crystal	symmetry	theory	energy of formation [eV/atom]
Te2SO7	No. 31	r2SCAN	-1.18
YNi3Al2	P6/mmm	r2SCAN	-0.61
1T-hafnium disulfide	No. 164	r²SCAN+D4	-1.81
KNiF6	R-3m	r²SCAN+U	-1.76